RbCuCdO2 (space group P2/c, no. 13)
functional: r²SCAN
mean atoms-in-molecules (AIM) charge on Rb: 0.85 e
mean atoms-in-molecules (AIM) charge on Cu: 0.48 e
mean atoms-in-molecules (AIM) charge on Cd: 1.06 e
mean atoms-in-molecules (AIM) charge on O: -1.19 e

Ta2Fe5SiB2 (space group P4/mbm, no. 127)
functional: r²SCAN
unscreened Drude ħω_p: 1.89 eV
lowest unscreened intraband plasma energy over electric-field directions: 1.10 eV
solar absorptance αs (opaque): 48 %
luminous transmittance T_lum for a 10 nm thin film: 16 %
hyperbolic spectral bandwidth Δ(ħω): 0.00 eV
mean ε2 over 800–2500 nm (interband only, no Drude term): 18

GaCrRuO6 (space group P42nm, no. 102)
functional: r²SCAN+U shifted to the HSE06 gap
n∞: 3.05
electronic contribution to the dielectric constant: 9.32
n at 589 nm: 4.00
long-wavelength refractive-index anisotropy: 0.086
optical birefringence at 589 nm: 0.713
direct-transition absorption onset at α = 1 × 10⁴ cm⁻¹: 1.90 eV

Ba2RhAu (space group P21/m, no. 11)
functional: r²SCAN
mean ε2 over 800–2500 nm (interband only, no Drude term): 24

HfZr2Ir2PdAl3 (space group Amm2)
functional: r²SCAN
CIELAB lightness L*: 79
color coordinate a*: -3
colour coordinate b*: 2
chroma (C*ab): 3

ZnFe(CO3)2 (space group P-1, no. 2)
functional: r²SCAN+U
C45: 6.0 GPa
C46: -4.3 GPa
C56: -0.7 GPa

CaPtIn (space group Pnma, no. 62)
functional: r²SCAN
electric field gradient (EFG) Vzz at calcium nuclei: 1.54 ×10²¹ V/m²
(Vxx − Vyy)/Vzz at the Ca site: 0.03
absolute value of eQV_zz/h at the calcium nucleus: 1.52 MHz
highest nuclear quadrupole resonance frequency of calcium: 0.325 MHz
electric field gradient (EFG) Vzz at indium nuclei: -8.36 ×10²¹ V/m²
(Vxx − Vyy)/Vzz at the In site: 0.33

Sr2Cu3Ga2 (space group C2/m)
functional: r²SCAN
C46: 2.5 GPa

C16H15N3 (space group P-1, no. 2)
functional: r²SCAN + SOC
VB spin splitting: 0.00 meV
linear spin-splitting coefficient for holes: 0.00 eV Å
spin splitting of the conduction band: 0.00 meV
SOC-induced spin-splitting parameter α (conduction band): 0.00 eV Å

Ti8In4BN3 (space group P-3m1)
functional: r²SCAN
interband part of Im ε(ω) at a photon energy of 3 eV: 13
interband part of Im ε(ω) at a photon energy of 5 eV: 10

Rb6I5Br (space group C2/m, no. 12)
functional: r²SCAN+rVV10
average Bader volume of Rb: 30.6 Å3
average Bader volume of I: 63.9 Å3
average Bader volume of Br: 51.8 Å3

BaSr3Ag2 (space group C2/m)
functional: r²SCAN
C44: 11.4 GPa
C55: 8.5 GPa
C66: 9.9 GPa
C15: 1.8 GPa
C25: -0.1 GPa
C35: 0.0 GPa

Cs2VSeS2 (space group C2/m, no. 12)
functional: r²SCAN+rVV10
magnetic moment: 0.00 μ_B/atom

CrFeNi2 (space group P4/mmm)
functional: r²SCAN
logarithmic derivative of the magnetic moment with respect to volume: 1.01
bulk modulus B: 174 GPa

La2Pd9Ag (space group P4/mmm, no. 123)
functional: r²SCAN
minimum palladium–silver bond distance d_min: 2.80 Å
distance between nearest palladium atoms: 2.80 Å
minimum lanthanum–palladium bond distance d_min: 2.92 Å

LiBiIn4S8 (space group R3m, no. 160)
functional: r²SCAN
effective mass of electrons: 0.17 m₀

Li3Tl3MnCl8 (space group R-3m)
functional: r²SCAN+U+rVV10
mh (∥ ab): 2.5 m₀
hole effective mass along [001]: 2.1 m₀

La6Ru2Au (space group C2/m, no. 12)
functional: r²SCAN
mean atoms-in-molecules (AIM) charge on La: 0.85 e
mean atoms-in-molecules (AIM) charge on Ru: -1.63 e
mean atoms-in-molecules (AIM) charge on Au: -1.86 e

Pd12Au3Ga (space group P4/mmm)
functional: HSE
computed electronic band gap: 0.00 eV

Cu2AuIn (space group Pmmn)
functional: r²SCAN
CIELAB lightness L*: 81
color coordinate a*: 13
colour coordinate b*: 6
chroma (C*ab): 14

NiPdNpO6 (space group P-31c, no. 163)
functional: r²SCAN+U
Ni local moment: 1.69 Bohr magnetons
Np local moment: 1.07 Bohr magnetons

YbOs2Al10 (space group Cmcm, no. 63)
functional: r²SCAN
interband part of Im ε(ω) at a photon energy of 0.5 eV: 51
interband part of Im ε(ω) at a photon energy of 0.75 eV: 30
interband part of Im ε(ω) at a photon energy of 1 eV: 26
interband part of Im ε(ω) at a photon energy of 1.25 eV: 27
interband part of Im ε(ω) at a photon energy of 1.5 eV: 23
interband part of Im ε(ω) at a photon energy of 2 eV: 26

Sr2GaSbP (space group P21/m, no. 11)
functional: r²SCAN+rVV10
reflectivity at 450 nm: 33 %
reflectivity at 550 nm: 30 %
reflectivity at 633 nm: 31 %
reflectivity at 650 nm: 32 %

ScCo5 (space group F-43m, no. 216)
functional: r²SCAN
interband part of Im ε(ω) at a photon energy of 0.5 eV: 41
interband part of Im ε(ω) at a photon energy of 0.75 eV: 64
interband part of Im ε(ω) at a photon energy of 1 eV: 66
interband part of Im ε(ω) at a photon energy of 1.25 eV: 40
interband part of Im ε(ω) at a photon energy of 1.5 eV: 40
interband part of Im ε(ω) at a photon energy of 2 eV: 24

ZrTiGe2Sb2 (space group P4mm, no. 99)
functional: r²SCAN
interband part of Im ε(ω) at a photon energy of 3 eV: 22
interband part of Im ε(ω) at a photon energy of 5 eV: 13

Mg5Ag3In (space group P63/mcm, no. 193)
functional: r²SCAN
DOS(EF): 0.27 per eV per atom

C13H18N4O2S (space group P-1)
functional: r²SCAN + SOC
VB spin splitting: 0.00 meV
linear spin-splitting coefficient for holes: 0.00 eV Å
spin splitting of the conduction band: 0.00 meV
SOC-induced spin-splitting parameter α (conduction band): 0.00 eV Å

TbNiGe3 (space group Cmmm, no. 65)
functional: r²SCAN
mean atoms-in-molecules (AIM) charge on Tb: 1.57 e
mean atoms-in-molecules (AIM) charge on Ni: -0.53 e
mean atoms-in-molecules (AIM) charge on Ge: -0.35 e

AgAu6Al2 (space group C2/m)
functional: r²SCAN
interband part of Im ε(ω) at a photon energy of 3 eV: 5.7
interband part of Im ε(ω) at a photon energy of 5 eV: 4.4

Ir5In7 (space group I4mm, no. 107)
functional: r²SCAN
unscreened Drude ħω_p: 3.01 eV
lowest unscreened intraband plasma energy over electric-field directions: 1.84 eV
lowest plasmon excitation energy: 12.82 eV
localised surface plasmon Q factor (−ε1/ε2) for 633 nm light: 0.23
solar absorptance αs (opaque): 42 %
luminous transmittance T_lum for a 10 nm thin film: 28 %

HfZrCoSi2 (space group C2/m)
functional: r²SCAN
bulk modulus: 167 GPa

VRuRhPt (space group Pmmm, no. 47)
functional: r²SCAN
Re(ε) at 633 nm: -5.5
imaginary relative permittivity (2nk) at 633 nm: 58